DFT results

The etch step (*O)2SiF(OH) + HF(g) + HF(g) → (*O)SiF2(OH) + *OH + HF(g) (HF breaking the Si-O back bond, with a second HF as the proton's relay) on hydroxylated α-quartz SiO2(0001) surface with a geminal silanol density of 9.7 OH/nm² (lateral cell area of 1.44 nm²) was studied in transition-state theory on RPBE//r²SCAN+rVV10 (remark: r2SCAN+rVV10 missed its lab check on barriers; a higher saddle may lie on the way; the saddle may be that of another motion), where its log10(k/s⁻¹) from the adsorbed state at 25 °C equals -20.2, its log10(k/s⁻¹) from the adsorbed state at 250 °C equals -6.4 and its log10(k/s⁻¹) from the adsorbed state at 600 °C equals 1.0.

Within transition-state theory on HSE06-D3(BJ)//r²SCAN+rVV10, the reaction H* + H* → H2(g) (recombinative desorption) at two neighbouring atoms of a step's edge (Ge-H and Ge-H) on H-terminated Si(001)-(2×1) stepped surface whose SB step edges are not rebonded (4.73 nm² slab cell) (remark: r2SCAN+rVV10 missed its lab check on barriers; a spin crossing wasn't calculated; a state with two lone dangling bonds may have a lower, spin-polarized form) is found to have a log₁₀ of the first-order rate constant for barrier crossing at 400 °C, in s⁻¹ of -0.6, a log₁₀ of the first-order rate constant for barrier crossing at 600 °C, in s⁻¹ of 2.7, a log₁₀ of the first-order rate constant for barrier crossing at 800 °C, in s⁻¹ of 4.8 and a log₁₀ of the first-order rate constant for barrier crossing at 1000 °C, in s⁻¹ of 6.3.

Within transition-state theory on r²SCAN+rVV10, the reaction Bi (adatom) + P (top layer) → Bi (top layer) + P (adatom) (an adatom's exchange into the top layer) on clean InP(110) surface (1.47 nm² slab cell) (remark: not checked against measurements; a lower path may exist) is found to have a log₁₀ of the first-order rate constant for barrier crossing at 400 °C, in s⁻¹ of 1.6, a log₁₀ of the first-order rate constant for barrier crossing at 550 °C, in s⁻¹ of 3.6 and a log₁₀ of the first-order rate constant for barrier crossing at 700 °C, in s⁻¹ of 4.9.

The etch step *In + *PH + HF(g) + H2O(g) → *In-F + *PH-H + H2O(g) (HF splitting its H-F bond over In and PH, with H2O as the proton's relay) on InP(100)-(2×2), ending in P dimers with one H each (lateral cell area of 1.39 nm²) was studied in transition-state theory on rev-vdW-DF2//r²SCAN+rVV10 (remark: not checked against measurements), where its log10(k/s⁻¹) from the adsorbed state at 25 °C equals 0.7, its log10(k/s⁻¹) from the adsorbed state at 250 °C equals 5.3 and its log10(k/s⁻¹) from the adsorbed state at 600 °C equals 7.8.

Within transition-state theory on RPBE//r²SCAN+rVV10, the reaction N-MoCl4* + N2H4 → N-MoCl3(NHNH2)* + HCl (co-reactant's ligand exchange; following N-H* + MoCl5 → N-MoCl4* + HCl; the grafted Mo is bonded to one N of the surface; one surface proton has also moved) on β-Si3N4(0001) with 6.0 NH2 and 6.0 NH per nm² (1.50 nm² cell) (remark: r2SCAN+rVV10 missed its lab check on barriers; a lower path may exist; the products lie above the transition state; the saddle may be that of another motion) is found to have a log10(k/s⁻¹) from the adsorbed state at 300 °C of 5.6 and a log10(k/s⁻¹) from the adsorbed state at 400 °C of 6.8.

The etch step (*Si)2(*SiH)Si(NH2) + HF(g) + H2O(g) → (*Si)2(*SiH)SiF + H2O(g) + NH3(g) (HF replacing NH2, with H2O as the proton's relay) on Si(100)-(2×1), with one NH2 and one H on each dimer, and every NH2 on the same side of the row (1.18 nm² cell) was studied in transition-state theory on r²SCAN+rVV10 (remark: this method missed its lab check on barriers), where its log10(k/s⁻¹) for barrier crossing from the adsorbed state at 25 °C equals 5.3, its log10(k/s⁻¹) for barrier crossing from the adsorbed state at 250 °C equals 8.4 and its log10(k/s⁻¹) for barrier crossing from the adsorbed state at 600 °C equals 10.0.

The reaction O-AlMeCl* + H2O → O-AlCl(OH)* + CH4 (co-reactant's ligand exchange; following O-H* + AlMe2Cl → O-AlMeCl* + CH4; the grafted Al is bonded to one O and two OH of the surface) on hydroxyl-covered α-Al2O3(0001) surface bearing 15.3 bridging OH groups nm⁻² (1.37 nm² slab cell) was studied in transition-state theory on ωB97M-V//r²SCAN+rVV10 (remark: r2SCAN+rVV10 missed its lab check on barriers), where its log10(k/s⁻¹) from the adsorbed state at 300 °C equals 6.2 and its log10(k/s⁻¹) from the adsorbed state at 400 °C equals 7.0.

The etch step *Al + *NH2 + HF(g) + HF(g) → *Al-F + HF(g) + NH3(g) (HF turning NH2 into NH3, with a second HF as the proton's relay) on AlN(10-10), with one NH2 on each top Al and one H on each top N (0.93 nm² cell) was studied in transition-state theory on RPBE//r²SCAN+rVV10 (remark: not checked against measurements; a higher saddle may lie on the way; the saddle covers only a later part of the step), where its common logarithm of the barrier-crossing rate coefficient in s⁻¹ from the beginning of the reaction path at 25 °C equals 0.0, its common logarithm of the barrier-crossing rate coefficient in s⁻¹ from the beginning of the reaction path at 250 °C equals 5.3 and its common logarithm of the barrier-crossing rate coefficient in s⁻¹ from the beginning of the reaction path at 600 °C equals 8.1.

The reaction C2H5* → H* + C2H4(g) (β-hydride elimination; the group's β H atom goes to the C atom that bore the alkyl) at two neighbouring top atoms (C-C2H5 and C-H) on 4H-SiC(000-1) that is otherwise covered with H (0.98 nm² slab cell) was studied in transition-state theory on RPBE//r²SCAN+rVV10 (remark: not checked against measurements; a lower path may exist), where its log₁₀ of the first-order rate constant for barrier crossing at 1100 °C, in s⁻¹ equals 1.7, its log₁₀ of the first-order rate constant for barrier crossing at 1350 °C, in s⁻¹ equals 3.8 and its log₁₀ of the first-order rate constant for barrier crossing at 1600 °C, in s⁻¹ equals 5.3.

Within transition-state theory on RPBE//r²SCAN+rVV10, the reaction NMe2* → MeN=CH2* + H* (ligand's decomposition on a metal; following HNMe2 → NMe2* + H) on clean (111) surface of Rh (0.99 nm² slab cell) (remark: its electronic state is in doubt; r2SCAN+rVV10's magnetism here may be an artefact) is found to have a log₁₀ of the first-order rate constant for barrier crossing at 100 °C, in s⁻¹ of 7.1, a log₁₀ of the first-order rate constant for barrier crossing at 200 °C, in s⁻¹ of 8.3, a log₁₀ of the first-order rate constant for barrier crossing at 300 °C, in s⁻¹ of 9.1 and a log₁₀ of the first-order rate constant for barrier crossing at 400 °C, in s⁻¹ of 9.7.

The reaction O-H* + O-GaEt2* → (O)2GaEt* + C2H6 (later ligand exchange; following O-H* + GaEt3 → O-GaEt2* + C2H6; the grafted Ga is bonded to one O and one OH of the surface) on hydroxylated β-Ga2O3(010), with 5.8 terminal OH and 5.8 bridging OH per nm² (1.37 nm² cell) was studied in transition-state theory on rev-vdW-DF2//r²SCAN+rVV10 (remark: r2SCAN+rVV10 missed its lab check on barriers), where its log₁₀ of the first-order rate constant for barrier crossing at 100 °C, in s⁻¹ equals 5.7, its log₁₀ of the first-order rate constant for barrier crossing at 200 °C, in s⁻¹ equals 7.3, its log₁₀ of the first-order rate constant for barrier crossing at 300 °C, in s⁻¹ equals 8.4 and its log₁₀ of the first-order rate constant for barrier crossing at 400 °C, in s⁻¹ equals 9.1.

Within transition-state theory on HSE06-D3(BJ)//r²SCAN+rVV10, the reaction H* + H* → H2(g) (recombinative desorption) at neighbouring atoms of two dimers in one row (Ge-H and Ge-H) on otherwise clean Ge(001)-2×1 in which the first atom's dimer partner is one P atom (2.56 nm² slab cell) (remark: r2SCAN+rVV10 missed its lab check on barriers) is found to have a log₁₀ of the first-order rate constant for barrier crossing at 300 °C, in s⁻¹ of -1.1, a log₁₀ of the first-order rate constant for barrier crossing at 400 °C, in s⁻¹ of 1.1 and a log₁₀ of the first-order rate constant for barrier crossing at 500 °C, in s⁻¹ of 2.7.

The reaction Sn (second layer) + Si (top layer) → Sn (top layer) + Si (second layer) (direct exchange between the top two layers; the two bonded atoms swap places directly, with no adatom or vacancy to help) on Si(001)-(2×1)-H surface with the in-plane lattice strained −1.5% from its unstrained value (2.29 nm² slab cell) was studied in transition-state theory on r²SCAN+rVV10 (remark: not checked against measurements), where its log₁₀ of the first-order rate constant for barrier crossing at 400 °C, in s⁻¹ equals -8.4, its log₁₀ of the first-order rate constant for barrier crossing at 600 °C, in s⁻¹ equals -3.3, its log₁₀ of the first-order rate constant for barrier crossing at 800 °C, in s⁻¹ equals -0.1 and its log₁₀ of the first-order rate constant for barrier crossing at 1000 °C, in s⁻¹ equals 2.1.

Within transition-state theory on rev-vdW-DF2//r²SCAN+rVV10, the reaction Ga (second layer) + Si (top layer) → Ga (top layer) + Si (second layer) (direct exchange between the top two layers; the two bonded atoms swap places directly, with no adatom or vacancy to help) on clean Si(001)-2×1 at an in-plane strain of +1.5% (2.44 nm² slab cell) (remark: not checked against measurements; a bare dimer is flat rather than buckled in some state; on this stretched face a flat dimer may be lower) is found to have a log₁₀ of the first-order rate constant for barrier crossing at 400 °C, in s⁻¹ of 4.2, a log₁₀ of the first-order rate constant for barrier crossing at 600 °C, in s⁻¹ of 6.4, a log₁₀ of the first-order rate constant for barrier crossing at 800 °C, in s⁻¹ of 7.7 and a log₁₀ of the first-order rate constant for barrier crossing at 1000 °C, in s⁻¹ of 8.6.

The reaction BH3 → BH2* + H* (dissociative adsorption) on bare TiN(100) (1.16 nm² cell) was studied in transition-state theory on RPBE//r²SCAN+rVV10 (remark: r2SCAN+rVV10 missed its lab check on barriers; its electronic state is in doubt), where its log10(k/s⁻¹) from the adsorbed state at 100 °C equals -6.2, its log10(k/s⁻¹) from the adsorbed state at 200 °C equals -1.9, its log10(k/s⁻¹) from the adsorbed state at 300 °C equals 0.9 and its log10(k/s⁻¹) from the adsorbed state at 400 °C equals 2.9.

The reaction CH3* + H* → CH4(g) (recombinative desorption) at two bonded surface atoms (Ga-CH3 and N-H) on otherwise clean In0.25Ga0.75N(10-10) (1.39 nm² cell) was studied in transition-state theory on RPBE//r²SCAN+rVV10 (remark: r2SCAN+rVV10 missed its lab check on barriers; one random arrangement of the alloy), where its log₁₀ of the first-order rate constant for barrier crossing at 700 °C, in s⁻¹ equals 1.5, its log₁₀ of the first-order rate constant for barrier crossing at 900 °C, in s⁻¹ equals 3.5 and its log₁₀ of the first-order rate constant for barrier crossing at 1100 °C, in s⁻¹ equals 4.9.